First-principles data

At the r2SCAN level, Zn6Pt8Te (P4/mmm, No. 123) shows a total magnetic moment per atom of 0.00 μ_B/atom.
At the r2SCAN level, Hf3Mo9N16 (P2/m) shows an E_form of -0.94 eV per atom.
At the rev-vdW-DF2 level, WSn3O6 (R3, No. 146) shows an E_form of -1.63 eV per atom.
At the HSE06 level, Sn3Mg8Se14 (P2/c, No. 13) shows a calculated band gap of 1.02 eV.
At the r2SCAN+rVV10 level, CsBe11Hf12VTe12 (Cm) shows a bulk modulus of 28 GPa.
According to r2SCAN+U, copper metavanadate (P-1, No. 2) has a rigidity modulus of 28 GPa and a Young's modulus of 68 GPa.
According to HSE06, Mn2GeO6 (P42/mnm, No. 136) has a calculated minimum direct band gap of 2.23 eV.
According to r2SCAN+rVV10, Sr2MgN2 (P21/m) has a bulk modulus of 58 GPa.